monoclinic Ba<sub>6</sub>RhN<sub>2</sub>I<sub>3</sub> (C2/m) by r2SCAN+rVV10 -> Rh-site V<sub>zz</sub> -2.61 ×10²¹ V/m², EFG asymmetry parameter η at the Rh site 0.03, N-site V<sub>zz</sub> 0.93 ×10²¹ V/m², EFG asymmetry parameter η at the N site 0.04, modulus of the nitrogen nuclear quadrupole coupling e²Qq/h 0.460 MHz, highest ν<sub>NQR</sub>(N) 0.349 MHz
rhombohedral Ca<sub>3</sub>Ni<sub>6</sub>SiB<sub>2</sub> (R-3m) by r2SCAN -> B-site V<sub>zz</sub> -0.27 ×10²¹ V/m², EFG asymmetry parameter η at the B site 0.00, modulus of the boron nuclear quadrupole coupling e²Qq/h 0.268 MHz, highest ν<sub>NQR</sub>(B) 0.134 MHz
UMn2Al10 (Cmcm) by r2SCAN -> Mn-site V<sub>zz</sub> 1.29 ×10²¹ V/m², EFG asymmetry parameter η at the Mn site 0.39, modulus of the manganese nuclear quadrupole coupling e²Qq/h 10.3 MHz, highest ν<sub>NQR</sub>(Mn) 3.00 MHz
CrNi12Ga3 (P4/mmm) by r2SCAN -> Cr-site V<sub>zz</sub> 1.05 ×10²¹ V/m², EFG asymmetry parameter η at the Cr site 0.00, modulus of the chromium nuclear quadrupole coupling e²Qq/h 3.82 MHz, highest ν<sub>NQR</sub>(Cr) 1.91 MHz
orthorhombic barium calcium tungsten nitride (Ba<sub>2</sub>CaWN<sub>4</sub>) (Pmmn) by r2SCAN -> Ba-site V<sub>zz</sub> 15.0 ×10²¹ V/m², EFG asymmetry parameter η at the Ba site 0.59, modulus of the barium nuclear quadrupole coupling e²Qq/h 85.6 MHz, highest ν<sub>NQR</sub>(Ba) 45.2 MHz, Ca-site V<sub>zz</sub> -3.67 ×10²¹ V/m², EFG asymmetry parameter η at the Ca site 0.33
cubic sodium calcium rhodium hydride (NaCaRhH<sub>6</sub>) (F-43m) by r2SCAN -> Na-site V<sub>zz</sub> 0.00 ×10²¹ V/m², Ca-site V<sub>zz</sub> 0.00 ×10²¹ V/m², Rh-site V<sub>zz</sub> 0.00 ×10²¹ V/m², H-site V<sub>zz</sub> 1.00 ×10²¹ V/m², EFG asymmetry parameter η at the H site 0.16, modulus of the hydrogen nuclear quadrupole coupling e²Qq/h 0.069 MHz
Cu3ZnF7 (R3m) by r2SCAN+U -> Cu-site V<sub>zz</sub> 20.1 ×10²¹ V/m², EFG asymmetry parameter η at the Cu site 0.06, modulus of the copper nuclear quadrupole coupling e²Qq/h 107 MHz, highest ν<sub>NQR</sub>(Cu) 53.5 MHz, Zn-site V<sub>zz</sub> 7.59 ×10²¹ V/m², EFG asymmetry parameter η at the Zn site 0.00
cubic Ca-Au-Ga compound CaAu<sub>3</sub>Ga (Pa-3) by r2SCAN -> Ca-site V<sub>zz</sub> 1.12 ×10²¹ V/m², EFG asymmetry parameter η at the Ca site 0.00, modulus of the calcium nuclear quadrupole coupling e²Qq/h 1.11 MHz, highest ν<sub>NQR</sub>(Ca) 0.237 MHz, Ga-site V<sub>zz</sub> 6.36 ×10²¹ V/m², EFG asymmetry parameter η at the Ga site 0.00
orthorhombic C<sub>6</sub>H<sub>2</sub>Cl<sub>2</sub>INO<sub>2</sub> (Pnma) by r2SCAN+rVV10 -> O-site V<sub>zz</sub> -22.3 ×10²¹ V/m², EFG asymmetry parameter η at the O site 0.56, modulus of the oxygen nuclear quadrupole coupling e²Qq/h 13.8 MHz, highest ν<sub>NQR</sub>(O) 3.92 MHz, N-site V<sub>zz</sub> -2.27 ×10²¹ V/m², EFG asymmetry parameter η at the N site 0.21
monoclinic rubidium thallium iodide (Rb<sub>2</sub>Tl<sub>3</sub>I<sub>5</sub>) (C2/m) by r2SCAN+rVV10 -> Rb-site V<sub>zz</sub> -0.34 ×10²¹ V/m², EFG asymmetry parameter η at the Rb site 0.73, modulus of the rubidium nuclear quadrupole coupling e²Qq/h 1.10 MHz, highest ν<sub>NQR</sub>(Rb) 0.598 MHz
tetragonal Ca-Y-Ru compound CaY<sub>2</sub>Ru (P4/mmm) by r2SCAN -> Ru-site V<sub>zz</sub> 4.32 ×10²¹ V/m², EFG asymmetry parameter η at the Ru site 0.00, modulus of the ruthenium nuclear quadrupole coupling e²Qq/h 48.0 MHz, highest ν<sub>NQR</sub>(Ru) 14.4 MHz
orthorhombic niobium telluride (NbTe<sub>3</sub>) (Cmcm) by r2SCAN+rVV10 -> Nb-site V<sub>zz</sub> 6.44 ×10²¹ V/m², EFG asymmetry parameter η at the Nb site 0.08, modulus of the niobium nuclear quadrupole coupling e²Qq/h 49.9 MHz, highest ν<sub>NQR</sub>(Nb) 8.30 MHz
orthorhombic tungsten molybdenum nickel boride (WMoNiB<sub>2</sub>) (Imm2) by r2SCAN -> W-site V<sub>zz</sub> 4.39 ×10²¹ V/m², EFG asymmetry parameter η at the W site 0.43, Mo-site V<sub>zz</sub> -2.15 ×10²¹ V/m², EFG asymmetry parameter η at the Mo site 0.88, modulus of the molybdenum nuclear quadrupole coupling e²Qq/h 1.14 MHz, highest ν<sub>NQR</sub>(Mo) 0.309 MHz
Ca6Pb2N (Fm-3m) by r2SCAN -> Ca-site V<sub>zz</sub> -2.75 ×10²¹ V/m², EFG asymmetry parameter η at the Ca site 0.00, modulus of the calcium nuclear quadrupole coupling e²Qq/h 2.72 MHz, highest ν<sub>NQR</sub>(Ca) 0.582 MHz, Pb-site V<sub>zz</sub> 0.00 ×10²¹ V/m², N-site V<sub>zz</sub> 0.00 ×10²¹ V/m²
orthorhombic gadolinium nickel rhodium silicide (Gd<sub>3</sub>Ni<sub>2</sub>Rh<sub>2</sub>Si<sub>4</sub>) (Immm) by r2SCAN -> Ni-site V<sub>zz</sub> 4.90 ×10²¹ V/m², EFG asymmetry parameter η at the Ni site 0.76, modulus of the nickel nuclear quadrupole coupling e²Qq/h 19.2 MHz, highest ν<sub>NQR</sub>(Ni) 10.5 MHz, Rh-site V<sub>zz</sub> 4.11 ×10²¹ V/m², EFG asymmetry parameter η at the Rh site 0.02
orthorhombic Na<sub>3</sub>BaSr<sub>2</sub>As<sub>2</sub>P (Amm2) by r2SCAN+rVV10 -> Ba-site V<sub>zz</sub> 10.5 ×10²¹ V/m², EFG asymmetry parameter η at the Ba site 0.19, modulus of the barium nuclear quadrupole coupling e²Qq/h 59.9 MHz, highest ν<sub>NQR</sub>(Ba) 30.1 MHz, Sr-site V<sub>zz</sub> 5.23 ×10²¹ V/m², EFG asymmetry parameter η at the Sr site 0.02
monoclinic WO(AsO<sub>4</sub>) (C2/c) by r2SCAN+U -> W-site V<sub>zz</sub> -11.4 ×10²¹ V/m², EFG asymmetry parameter η at the W site 0.54, As-site V<sub>zz</sub> 3.28 ×10²¹ V/m², EFG asymmetry parameter η at the As site 0.97, modulus of the arsenic nuclear quadrupole coupling e²Qq/h 24.6 MHz, highest ν<sub>NQR</sub>(As) 14.1 MHz
LaZrCu10 (Pmmm) by r2SCAN -> La-site V<sub>zz</sub> 10.7 ×10²¹ V/m², EFG asymmetry parameter η at the La site 0.21, modulus of the lanthanum nuclear quadrupole coupling e²Qq/h 53.1 MHz, highest ν<sub>NQR</sub>(La) 11.3 MHz, Zr-site V<sub>zz</sub> 6.00 ×10²¹ V/m², EFG asymmetry parameter η at the Zr site 0.47
rhombohedral AlNb<sub>3</sub>(AsO<sub>4</sub>)<sub>6</sub> (R3) by r2SCAN -> Al-site V<sub>zz</sub> 0.033 ×10²¹ V/m², EFG asymmetry parameter η at the Al site 0.00, modulus of the aluminum nuclear quadrupole coupling e²Qq/h 0.118 MHz, highest ν<sub>NQR</sub>(Al) 0.035 MHz
KAgCO3 (Pcca) by r2SCAN -> C-site V<sub>zz</sub> 2.77 ×10²¹ V/m², EFG asymmetry parameter η at the C site 0.31
tetragonal Y-Ni-In compound Y<sub>4</sub>Ni<sub>3</sub>In<sub>16</sub> (P4/mmm) by r2SCAN -> Y-site V<sub>zz</sub> 1.96 ×10²¹ V/m², EFG asymmetry parameter η at the Y site 0.95
La4Co2Pd (I-42d) by r2SCAN -> La-site V<sub>zz</sub> -7.72 ×10²¹ V/m², EFG asymmetry parameter η at the La site 0.88, modulus of the lanthanum nuclear quadrupole coupling e²Qq/h 38.4 MHz, highest ν<sub>NQR</sub>(La) 7.56 MHz, Co-site V<sub>zz</sub> -8.33 ×10²¹ V/m², EFG asymmetry parameter η at the Co site 0.91
tetragonal Hf-Zn-In compound Hf<sub>5</sub>ZnIn<sub>4</sub> (P4/mmm) by r2SCAN -> Zn-site V<sub>zz</sub> -4.02 ×10²¹ V/m², EFG asymmetry parameter η at the Zn site 0.00, modulus of the zinc nuclear quadrupole coupling e²Qq/h 11.8 MHz, highest ν<sub>NQR</sub>(Zn) 3.55 MHz
cubic cesium rubidium ruthenium fluoride (Cs<sub>2</sub>RbRuF<sub>6</sub>) (Fm-3m) by r2SCAN -> F-site V<sub>zz</sub> 10.6 ×10²¹ V/m², EFG asymmetry parameter η at the F site 0.00